First-principles data

Within harmonic transition-state theory on optB88-vdW//rev-vdW-DF2, the reaction CN* → C* + N* on Al/Co-terminated CoAl(110) precovered with 4.4 N per nm² (0.91 nm² cell) (remark: the same calculation in rev-vdW-DF2 missed its lab check on clean surfaces' barriers; the surface itself rearranges) is found to have a log₁₀ of the forward rate constant kf (s⁻¹) at 200 °C of -7.5, a log₁₀ of the forward rate constant kf (s⁻¹) at 300 °C of -3.9 and a log₁₀ of the forward rate constant kf (s⁻¹) at 400 °C of -1.4.

Within harmonic transition-state theory on rev-vdW-DF2, Ni(PF₃)₄* → Ni(PF₃)₃* + PF₃* on Ni/Si-terminated NiSi(111) with 2.6 Si/nm² preadsorbed (simulation cell of 1.54 nm² in the surface plane) (remark: this method missed its lab check on clean surfaces' barriers; may be too fast, as any rise to the separated fragments isn't counted) is found to have a log₁₀ of the forward rate constant kf (s⁻¹) at 200 °C of 2.8, a log₁₀ of the forward rate constant kf (s⁻¹) at 300 °C of 4.6, a log₁₀ of the forward rate constant kf (s⁻¹) at 400 °C of 5.9 and a log₁₀ of the surface reaction probability per collision from the gas phase at 300 °C of -8.1.

Within harmonic transition-state theory on r2SCAN+rVV10//rev-vdW-DF2, the elementary step (CH₃)₃CNH₂* → CH₃C(CH₂)(CH₃)NH₂* + H* on Cl-covered Mo(110) with 8.0 preadsorbed Cl atoms per nm² (simulation cell of 1.12 nm² in the surface plane) (remark: the same calculation in rev-vdW-DF2 missed its lab check on clean surfaces' barriers; the layer rearranges into a higher form than its reference, and a lower one may exist; the barrier may be too high, as the path starts above the reactants' lowest state; may be too fast, as any rise to the separated fragments isn't counted) is found to have a log₁₀ of the forward rate constant kf (s⁻¹) at 200 °C of -0.6, a log₁₀ of the forward rate constant kf (s⁻¹) at 300 °C of 1.5 and a log₁₀ of the forward rate constant kf (s⁻¹) at 400 °C of 3.1.

the surface reaction CH₂CNH_ads → CH₂CN_ads + H_ads on RuAl(110), Al/Ru termination was studied in harmonic transition-state theory on optB88-vdW//rev-vdW-DF2 (remark: the same calculation in rev-vdW-DF2 missed its lab check on barriers), where its log₁₀ of the forward rate constant kf (s⁻¹) at 200 °C equals 0.9, its log₁₀ of the forward rate constant kf (s⁻¹) at 300 °C equals 3.1, its log₁₀ of the forward rate constant kf (s⁻¹) at 400 °C equals 4.7, its log10 of the reverse rate coefficient in s⁻¹ per surface site at 300 °C, for unit coverages of the reacting species equals 1.8 and its log₁₀ of the surface reaction probability per collision from the gas phase at 300 °C equals 0.0.

Within harmonic transition-state theory on r2SCAN+rVV10//rev-vdW-DF2, SiH₃CH₃* dissociation into SiH₂CH₃* and H* on Si-terminated C54 TiSi₂(111) with 8.8 Si adatoms per nm² (simulation cell of 1.36 nm² in the surface plane) (remark: the same calculation in rev-vdW-DF2 missed its lab check on clean surfaces' barriers) is found to have a log₁₀ of the forward rate constant kf (s⁻¹) at 200 °C of 3.3, a log₁₀ of the forward rate constant kf (s⁻¹) at 300 °C of 4.8, a log₁₀ of the forward rate constant kf (s⁻¹) at 400 °C of 5.8, a log10 of the reverse rate coefficient in s⁻¹ per surface site at 300 °C, for unit coverages of the reacting species of -1.2 and a log₁₀ of the surface reaction probability per collision from the gas phase at 300 °C of -7.7.

the reaction AlH2(acac)* → AlH(acac)* + H* on Al-terminated NiAl(100) (acac: acetylacetonate) was studied in harmonic transition-state theory on RPBE//rev-vdW-DF2 (remark: a bond is so stretched that an adsorbate may be little more than its pieces), where its log₁₀ of the forward rate constant kf (s⁻¹) at 200 °C equals 10.0, its log₁₀ of the forward rate constant kf (s⁻¹) at 300 °C equals 10.6 and its log₁₀ of the forward rate constant kf (s⁻¹) at 400 °C equals 11.0.

Within harmonic transition-state theory on RPBE//rev-vdW-DF2, the reaction HCOOH* → HCOO* + H* on Ru(10-15) precovered with 0.6 cymene per nm² (1.69 nm² cell, cymene: p-cymene) (remark: an adsorbed state may be short-lived; the search may have missed a lower arrangement of the layer) is found to have a log₁₀ of the forward rate constant kf (s⁻¹) at 200 °C of 8.2, a log₁₀ of the forward rate constant kf (s⁻¹) at 300 °C of 9.1 and a log₁₀ of the forward rate constant kf (s⁻¹) at 400 °C of 9.7.

Within harmonic transition-state theory on rev-vdW-DF2, the reaction SiH₃N(C(CH₃)(NCH₃))(CH₃)* → SiH₂N(C(CH₃)(NCH₃))(CH₃)* + H* on Sc/Si-terminated ScSi(010) (axes c < a < b) (remark: this method missed its lab check on barriers; it probably has a faster way to split) is found to have a log₁₀ of the forward rate constant kf (s⁻¹) at 200 °C of 10.5, a log₁₀ of the forward rate constant kf (s⁻¹) at 300 °C of 11.1, a log₁₀ of the forward rate constant kf (s⁻¹) at 400 °C of 11.5, a log10 of the reverse rate coefficient in s⁻¹ per surface site at 300 °C, for unit coverages of the reacting species of 8.1 and a log₁₀ of the surface reaction probability per collision from the gas phase at 300 °C of 0.0.

the reaction Co(CH2CHCH2)(CO)3* → Co(CO)3* + CH2CHCH2* on Co/Si-terminated CoSi(100) precovered with 5.1 CH3 per nm² (1.56 nm² cell) was studied in harmonic transition-state theory on r2SCAN+rVV10//rev-vdW-DF2 (remark: the same calculation in rev-vdW-DF2 missed its lab check on clean surfaces' barriers; the barrier may be too high, as the path starts above the reactants' lowest state; the slab's lower magnetic state isn't used; may be too fast, as any rise to the separated fragments isn't counted), where its log₁₀ of the forward rate constant kf (s⁻¹) at 200 °C equals -7.9, its log₁₀ of the forward rate constant kf (s⁻¹) at 300 °C equals -4.3, its log₁₀ of the forward rate constant kf (s⁻¹) at 400 °C equals -1.7 and its base-10 logarithm of the reaction probability per incident gas molecule at 300 °C, if not blocked by the layer equals -12.5.

the AlCl₃* + CuCl* → AlCl₄* + Cu* step on the (101) facet of θ-phase CuAl₂ with Al/Cu termination was studied in harmonic transition-state theory on r2SCAN+rVV10//rev-vdW-DF2 (remark: the same calculation in rev-vdW-DF2 missed its lab check on barriers), where its log10 of the forward rate coefficient in s⁻¹ per surface site at 200 °C, for unit coverages of the reactants equals 4.7, its log10 of the forward rate coefficient in s⁻¹ per surface site at 300 °C, for unit coverages of the reactants equals 6.0, its log10 of the forward rate coefficient in s⁻¹ per surface site at 400 °C, for unit coverages of the reactants equals 6.9 and its log10 of the reverse rate coefficient in s⁻¹ per surface site at 300 °C, for unit coverages of the reacting species equals 11.2.

Within harmonic transition-state theory on optB88-vdW//rev-vdW-DF2, the reaction Hf(cyclo[CCHCHCHCH])(NH)Cl* → Hf(NH)Cl* + cyclo[CCHCHCHCH]* on Hf/N-terminated HfN(100) (remark: the same calculation in rev-vdW-DF2 missed its lab check on barriers; the saddle has no imaginary mode on a rigid slab; a much lower path may exist; DFT didn't follow the whole path) is found to have a log₁₀ of the forward rate constant kf (s⁻¹) at 200 °C of -9.8, a log₁₀ of the forward rate constant kf (s⁻¹) at 300 °C of -5.8, a log₁₀ of the forward rate constant kf (s⁻¹) at 400 °C of -2.9 and a log10 of the reverse rate coefficient in s⁻¹ per surface site at 300 °C, for unit coverages of the reacting species of 2.2.

the reaction SiH2Cl2* → SiH2Cl* + Cl* on Ru/Si-terminated CsCl-type RuSi(110) precovered with 2.1 tmm per nm² (0.97 nm² cell, tmm: trimethylenemethane) was studied in harmonic transition-state theory on RPBE//rev-vdW-DF2 (remark: the surface itself rearranges; the layer rearranges into a higher form than its reference, and a lower one may exist; an adsorbed state may be short-lived; it may split as it lands; the barrier may be far too high, as the path may not begin at the reactant's lowest pose), where its log₁₀ of the forward rate constant kf (s⁻¹) at 200 °C equals 5.9, its log₁₀ of the forward rate constant kf (s⁻¹) at 300 °C equals 7.1 and its log₁₀ of the forward rate constant kf (s⁻¹) at 400 °C equals 7.9.

the step MoO₂Br₂* + SiCl₃* → MoO₂Br* + SiBrCl₃* on the Mo/Si-terminated (110) facet of tetragonal MoSi₂ was studied in harmonic transition-state theory on optB88-vdW//rev-vdW-DF2 (remark: the same calculation in rev-vdW-DF2 missed its lab check on barriers), where its log10 of the forward rate coefficient in s⁻¹ per surface site at 200 °C, for unit coverages of the reactants equals 5.6, its log10 of the forward rate coefficient in s⁻¹ per surface site at 300 °C, for unit coverages of the reactants equals 6.9, its log10 of the forward rate coefficient in s⁻¹ per surface site at 400 °C, for unit coverages of the reactants equals 7.8 and its log10 of the reverse rate coefficient in s⁻¹ per surface site at 300 °C, for unit coverages of the reacting species equals 10.3.

the surface reaction Al(C₂H₅)₂F* → Al(C₂H₅)₂* + F* on aluminum-terminated D023-ZrAl₃(110) was studied in harmonic transition-state theory on RPBE//rev-vdW-DF2 (remark: a reactant or product has no intact minimum), where its log₁₀ of the forward rate constant kf (s⁻¹) at 200 °C equals 8.4, its log₁₀ of the forward rate constant kf (s⁻¹) at 300 °C equals 9.2, its log₁₀ of the forward rate constant kf (s⁻¹) at 400 °C equals 9.7 and its log₁₀ of the surface reaction probability per collision from the gas phase at 300 °C equals -3.5.

Within harmonic transition-state theory on r2SCAN+rVV10//rev-vdW-DF2, the reaction RhCl3* + Si* → RhCl2* + SiCl* on Si-terminated MnP-type RhSi(011) (axes b < a < c) precovered with 12.6 Si per nm² (1.58 nm² cell) (remark: the same calculation in rev-vdW-DF2 missed its lab check on clean surfaces' barriers; the surface itself rearranges; the layer rearranges into a higher form than its reference, and a lower one may exist; it may split as it lands; the barrier may be too high, as the path starts above the reactants' lowest state; the search may have missed a lower arrangement of the layer; may be too fast, as any rise to the separated fragments isn't counted; further bonds break past the saddle) is found to have a log10 of the forward rate coefficient in s⁻¹ per surface site at 200 °C, for unit coverages of the reactants of -12.6, a log10 of the forward rate coefficient in s⁻¹ per surface site at 300 °C, for unit coverages of the reactants of -8.1 and a log10 of the forward rate coefficient in s⁻¹ per surface site at 400 °C, for unit coverages of the reactants of -5.0.

Within harmonic transition-state theory on rev-vdW-DF2, the reaction AlH(CH3)2* → AlH(CH3)* + CH3* on Al/Sc-terminated Al3Sc(111) precovered with 5.2 I per nm² (1.16 nm² cell) (remark: this method missed its lab check on clean surfaces' barriers; an adsorbed state may be short-lived; only an estimate, as no saddle converged) is found to have a log₁₀ of the forward rate constant kf (s⁻¹) at 200 °C of 2.8, a log₁₀ of the forward rate constant kf (s⁻¹) at 300 °C of 4.3 and a log₁₀ of the forward rate constant kf (s⁻¹) at 400 °C of 5.4.